First-principles data

Q: What does optPBE-vdW give for the Cd<sub>Mg</sub> defect in tetragonal Mg<sub>2</sub>MoPd<sub>9</sub> (P4/mmm, #123) (1 out of 8) (remark: doubtful: it includes the strain energy of another functional's geometry)?
A: The substitutional energy is 0.99 eV.

Task: estimate the TM result for the Ca<sub>Sc</sub> defect in trigonal Sc<sub>2</sub>C (P-3m1, #164) (1 out of 18).
Answer: substitutional energy 1.36 eV

Q: What does MACE-MPA-0 (machine-learned potential) give for the P<sub>N</sub> defect in trigonal Ti<sub>3</sub>CAsN (P-3m1, #164) (1 out of 8)?
A: The substitutional energy is 2.05 eV.

Task: estimate the r²SCAN-L result for Sc substituting for Rh in PdRhSe3 (R-3) (1 in 6) (remark: doubtful: it includes the strain energy of another functional's geometry).
Answer: substitutional energy -2.66 eV